According to OFR2, a neutral Cu vacancy in Ag5CuSn2 [Fmm2] (32-atom cell, from the pure elements) (remark: doubtful: it includes the strain energy of another functional's geometry) has a defect formation enthalpy ΔHf of 0.1 eV. According to DFT (PBEsol), N on the P site (N_P) (site 5 of 6) in Nb3TaAsP3 [Cm, no. 8] (1/12 substitution) (remark: doubtful: it relaxed to a cell whose proportions differ from the given one's by over 8%) has a D(E) averaged from about 0.4 eV below to about 0.4 eV above EF of 0.242 states/eV per atom. According to hybrid DFT (HSE06), AuAgSrSiTe3Se [P1, no. 1] has an E_f of -0.6 eV/atom. According to WC, the Pt2YBaP2 (11-20) surface [P-3m1, no. 164] (8.2 Å thick) (remark: doubtful) has a D(E) averaged from about 0.2 eV below to about 0.2 eV above EF of 0.695 states/eV per atom. At the DFT-LDA level, L21 GaNi2Sc shows a calculated bandgap of 0.0 eV. According to hybrid DFT (HSE06), Ru2Co3Cu5 [P-6m2] has a D(E) averaged from about 0.4 eV below to about 0.4 eV above EF of 0.419 states/eV per atom, a spin polarization around the Fermi energy of -34.39 % and a highest spin moment of any atom of 2.211 μ_B. According to DFT-LDA, the BiBaLi (100) surface [P4/nmm, no. 129] (14.9 Å thick) has an ionization potential (IP) of 3.0 eV. At the hybrid DFT (HSE06) level, As on the N site (As_N) in rock-salt HfN (1/27 substitution) shows a D(E) averaged from about 0.4 eV below to about 0.4 eV above EF of 0.256 states/eV per atom. According to DFT (PBEsol), the Al2Co3W (101) surface [P4/mmm, no. 123] (5.3 Å thick) has a work function of 4.2 eV. According to MS-PBEl, the (11-20) surface of CaHgBr2 [R-3m] (10.4 Å film) (remark: doubtful: it includes the strain energy of another functional's geometry) has a γ_surf of 0.2 J/m^2. According to r2SCAN+rVV10, Fe on the Se site (Fe_Se) (site 1 of 2) in epsilon-InSe (1/16 substitution) has a total magnetic moment per cell of 4 μ_B and a highest spin moment of any atom of 3.403 μ_B. At the DFT (r2SCAN) level, the (100) surface of FeNi5Ga2 [I4/mmm] (5.5 Å film) shows a net magnetization of 0.6 μB/atom. According to hybrid DFT (HSE06), MgPt2La2 [P4/mbm, no. 127] (remark: doubtful: it includes the strain energy of another functional's geometry) has an E_f of -1.1 eV/atom. At the PET-OMAD-S+D3(BJ) (machine-learned potential) level, Cl substituting for Si in FeSi-type RuSi [P213] (1 in 16) shows a substitution energy of 3.8 eV. According to vdW-DF2, the (010) surface of Y6C2PS3 [C2/m] (11.3 Å film) has a work function of 2.3 eV. According to DFT (r2SCAN), Ag on the Mg site (Ag_Mg) in Ga7MgBa2 [P-4m2, no. 115] (1/4 substitution) has an a of 4.544 Å, a lattice constant c of 11.07 Å, an average distance from the dopant site to its 4 nearest neighbors of 2.664 Å and a volume change per atom of -0.451 %. At the DFT (PBEsol) level, LaLuW2O8 [C2] shows a D(E) averaged from about 0.4 eV below to about 0.4 eV above EF of 0.426 states/eV per atom and a formation energy referenced to the C2/c phases of LuWO4 and LaWO4 of 12.37 meV atom⁻¹. According to DFT (PBEsol), Cd on the Ga site (Cd_Ga) (site 8 of 8) in Ga2AsSb [Cm, no. 8] (1/24 substitution) has an a of 13.87 Å, a b of 4.129 Å, a lattice constant c of 14.53 Å, an average distance from the dopant site to its 4 nearest neighbors of 2.666 Å and a volume change per atom of 0.226 %. According to BEEF-vdW, a two-dimensional structure of LaBr2 [R3m, no. 160] (1-layer slab) has a D(E) averaged from about 0.2 eV below to about 0.2 eV above EF of 1.617 states/eV per atom. According to DFT (PBEsol), the CoO (10-10) surface [P6_3mc, no. 186] (11.7 Å thick) (remark: not the ground state; doubtful) has a net magnetization of 0.6 μB/atom. At the DFT (PBEsol) level, Al2NP [Cm, no. 8] shows a calculated gap between the highest occupied and lowest unoccupied levels of 0.098 eV. According to PET-OMAD-S (machine-learned potential), As on the Sn site (As_Sn) in SnCuZr [P-6m2, no. 187] (1/12 substitution) has a substitution energy of -0.5 eV. According to r2SCAN0, Ag on the Ni site (Ag_Ni) in NiBaO3 [P6_3mc, no. 186] (1/6 substitution) (remark: doubtful) has a total magnetic moment per cell of 1 μ_B and a highest spin moment of any atom of 0.416 μ_B. According to MS-B86bl, MoW4Nb [P3m1, no. 156] has a calculated bandgap of 0.0 eV. According to DFT (PBEsol), the PtTe5 (100) surface [P2/m, no. 10] (15.3 Å thick) has a work function of 4.7 eV. At the DFT (r2SCAN) level, a neutral As-on-Zr antisite in half-Heusler ZrIrAs [F-43m] (48-atom cell) shows an average nearest-neighbor outward relaxation at the defect site of -0.121 Å and a largest displacement of a host atom of 0.121 Å. According to DFT (r2SCAN), ZnCaGe2N4 [I-4, no. 82] has an E_f of -0.5 eV/atom. According to SevenNet-0+D3(BJ) (machine-learned potential), a neutral O vacancy (next to 1 Al) in MgLuAlO4 [R3m] (28-atom cell, from the pure elements) has a defect formation enthalpy ΔHf of 7.6 eV. According to HISS, a neutral O vacancy (site 2 of 3) in Sr2HfSnO6 [P21/c] (40-atom cell) has a calculated widest DOS gap near the Fermi level EF of 4.471 eV and a calculated gap between the highest occupied and lowest unoccupied levels of 4.471 eV. At the hybrid DFT (HSE06) level, the ThNa2K2O4 (001) surface [C2/m, no. 12] (7.1 Å thick) shows an EA of 0.8 eV. At the hybrid DFT (HSE06) level, the BaPt2GeBi (010) surface [P2_1/m, no. 11] (9.3 Å thick) shows a D(E) averaged from about 0.2 eV below to about 0.2 eV above EF of 0.374 states/eV per atom. At the mBEEF level, a (311) surface slab of Al2Au (~13 Å thick, outermost Al replaced by In) shows a D(E) averaged from about 0.2 eV below to about 0.2 eV above EF of 0.442 states/eV per atom.